First-principles data

Q: What does PBEsol give for Sr2MnTeO6 (No. 87) (remark: not the ground state)?
A: The magnetic moment per atom is 0.5 Bohr magnetons per atom.

Task: estimate the MACE-MPA-0 (machine-learned potential) result for RuNi2Cu (No. 123).
Answer: V/N 12 Å³ per atom

Task: estimate the PBEsol result for B_C (site 2 of 3) in Zr7C3N4 (No. 8) (1 out of 9).
Answer: D(E) averaged from about 0.4 eV below to about 0.4 eV above EF 0.238 states/eV per atom

Task: estimate the MS1 result for a (010) film of CrIrNi (thickness ≈ 8 Å, indices referred to the ordered cell, Mn substituted for the outermost Cr) (remark: doubtful).
Answer: magnetic moment per atom 0.2 Bohr magnetons per atom

Q: What does SevenNet-l3i5 (machine-learned potential) give for Co4PdAl5(101) surface (No. 123) (5.5 Å thick film)?
A: The surface energy σ is 2.1 J m-2.

Task: estimate the r²SCAN+SOC result for Pd_Cu in Ti3WCu2 (No. 123) (dopant: Pd, 25%).
Answer: D(E) averaged from about 0.4 eV below to about 0.4 eV above EF 1.035 states/eV per atom

Task: estimate the PET-OMAD-S (machine-learned potential) result for Bi substituting for Ge (next to 2 Ge and 2 Sn) in SnGe (Cm) (1 in 18).
Answer: substitution energy 0.4 eV

Q: What does r²SCAN+rVV10 give for Sc5Co4Cu(110) surface (No. 123) (6.5 Å thick film)?
A: The D(E) averaged from about 0.2 eV below to about 0.2 eV above EF is 0.889 states/eV per atom.

Task: estimate the LDA result for RbBi2Br7(100) surface (No. 2) (14.7 Å thick film).
Answer: E_vac − E_CBM 4.4 eV

Q: What does PET-OMat-S (machine-learned potential) give for Ni6Cu3Sn2Sb (P-3m1)?
A: The V/N is 13 Å³ per atom.

Q: What does WC give for the (11-20) surface of SrTiSb2 (R-3m) (6.2 Å film)?
A: The WF is 3.2 eV.

Q: What does MACE-MPA-0+D3(BJ) (machine-learned potential) give for Ge_Bi (site 3 of 3) in Bi3InTe6 (No. 8) (1 out of 9) (remark: doubtful)?
A: The substitution energy is 0.4 eV.

Task: estimate the r²SCAN result for Au7Cd3 (No. 12) (remark: doubtful: the k-mesh, or the interpolation on it, may be too coarse).
Answer: cell length a 15.14 Å, lattice constant b 4.210 Å, lattice parameter c 5.846 Å and lattice angle β of the conventional cell 101.9 degrees

Task: estimate the HSE06 result for Bi substituting for Se (site 2 of 2) in Cu2CdSnSSe3 (Cm) (1 in 12).
Answer: calculated energy gap between occupied and unoccupied states 0.000 eV

Task: estimate the r²SCAN result for neutral H_i in Fr2PdH6 (No. 225) (supercell size: 36 atoms).
Answer: net magnetic moment of the simulation cell (spin only) 1 μB

Q: What does AM05 give for LiSrP(11-20) surface (No. 194) (8.7 Å thick film) (remark: doubtful: it includes the strain energy of another functional's geometry)?
A: The surface energy σ is 0.9 J m-2.

Task: estimate the r²SCAN+rVV10 result for A15 V3Pd.
Answer: D(E) averaged from about 0.4 eV below to about 0.4 eV above EF 1.248 states/eV per atom

Q: What does r²SCAN+D3(BJ)-ATM give for ordered Cd0.4Zn0.6Se(100) surface (No. 119) (6.1 Å thick film)?
A: The E_vac − E_VBM is 5.8 eV.

Q: What does rVV10 give for Ga2S2Te (No. 166) (remark: without LO-TO splitting)?
A: The top zone-centre optical mode is 296 cm^-1.

Task: estimate the PBEsol+DMFT result for neutral V_P (next to 3 Cu) in Sr2NiCuP2 (No. 187) (supercell size: 24 atoms).
Answer: largest paramagnetic-state d-shell local moment at long times 0.081 μB and largest instantaneous d-shell magnetic moment 0.925 μB

Task: estimate the PBEsol result for CoPd2(100) surface (No. 12) (14.5 Å thick film).
Answer: magnetic moment per atom 0.9 Bohr magnetons per atom

Task: estimate the PET-MAD-S 1.6 (machine-learned potential) result for Cs2GeF2Cl4 (No. 139).
Answer: G_VRH 6.35 GPa, VRH-averaged elastic modulus E 16.24 GPa, C11 19.81 GPa, C12 4.51 GPa, C13 9.32 GPa and C33 27.89 GPa

Task: estimate the PET-OMat-S (machine-learned potential) result for Bi_Sn (site 1 of 4) in ordered Sn0.4Ge0.6 (No. 8) (1 out of 12).
Answer: substitution energy 0.6 eV

Q: What does HSE06 give for Sn substituting for In in Sr8MgIn2 (Immm) (1 in 6) (remark: doubtful: it includes the strain energy of another functional's geometry)?
A: The substitution energy is -0.6 eV.

Q: What does r²SCAN give for Cu substituting for In (site 1 of 2) in monoclinic InVO4 (C2/m) (1 in 4)?
A: The substitution energy is 4.2 eV.

Q: What does HSE06 give for Li2TiN2 (No. 164)?
A: The formation energy from the elements is -1.2 eV atom⁻¹.

Task: estimate the optPBE-vdW result for a (001) film of AgFeO2 (about 10 Å thick (on the ordered crystal's own axes)).
Answer: WF 4.6 eV

Task: estimate the PBEsol result for HfTeH2(11-20) surface (No. 160) (10.6 Å thick film).
Answer: E_vac − E_VBM 4.6 eV

Task: estimate the HSE06 result for chalcopyrite BeGeN2(110) surface (7.4 Å thick film).
Answer: surface energy σ 2.3 J m-2

Q: What does PET-MAD-S 1.6 (machine-learned potential) give for Sb substituting for Nb (next to 1 C and 5 N) in Ti5Nb3C2N6 (Pm) (1 in 6)?
A: The substitution energy is 6.3 eV.

Task: estimate the r²SCAN result for Co2AgAl3(110) surface (No. 123) (6.0 Å thick film).
Answer: D(E) averaged from about 0.2 eV below to about 0.2 eV above EF 0.720 states/eV per atom

Task: estimate the HSE06 result for As_Sn (site 2 of 6) in Sn3GeSi2 (No. 8) (1 out of 18) (remark: doubtful).
Answer: substitution energy 0.8 eV